Q: What does MACE-MPA-0 (machine-learned potential) give for Ru2CuNi (space group P4mm)?
A: The K_0 is 208 GPa.

Q: What does DFT (PBEsol) give for Pb4SSe2Te (space group P4/mmm)?
A: The K_0 is 52 GPa.

Task: estimate the PET-OMat-S (machine-learned potential) result for Hf2Mn2Al3 (space group P6/mmm) (remark: not the ground state).
Answer: K_0 93 GPa

Q: What does PET-MAD-S 1.6 (machine-learned potential) give for Na6AsPS8 (space group Pm)?
A: The K_0 is 26 GPa.

Q: What does MACE-MPA-0 (machine-learned potential) give for MnRuAs4 (space group P2/m)?
A: The K_0 is 90 GPa.

Task: estimate the MACE-MPA-0 (machine-learned potential) result for Sr4Sn4As3P (space group Cm).
Answer: K_0 32 GPa

Q: What does DFT (PBEsol) give for Ti4Ni4In2SbAs (space group I-4)?
A: The K_0 is 140 GPa.

Task: estimate the DFT (PBEsol) result for CaZn3O4 (space group P-4m2).
Answer: K_0 125 GPa